Simulation summary

2H-AlN, Ca–B complex (Ca_Al–B_Al), charge 0, spin 1/2, about Cs symmetry, nucleus: Al with 4 N at 1.82 to 1.91 Å, 1.91 Å from the atom with the most spin, mean of 2 alike / DFT-HSE06 (remark: the isotropic part lacks core polarization) / ²⁷Al Fermi contact coupling A_iso -26.0 MHz / axial part b of the aluminum-27 hyperfine interaction (A∥ = A_iso + 2b) 1.27 MHz
theta-Al2O3 (space group C2/m), F–F complex (F_O–F_O), charge -1, spin 1/2, on the O site with 3 Al at a mean 1.83 Å and the O site with 3 Al at a mean 1.79 Å, about C1 symmetry, nucleus: Al with 2 O at 1.83 to 1.87 Å, 1 F at 1.98 Å and 1 Al at 2.46 Å, with the most spin / DD-PBE0 on HSE06 geometries (remark: the isotropic part lacks core polarization) / ²⁷Al Fermi contact coupling A_iso 31.7 MHz / axial part b of the aluminum-27 hyperfine interaction (A∥ = A_iso + 2b) 32.8 MHz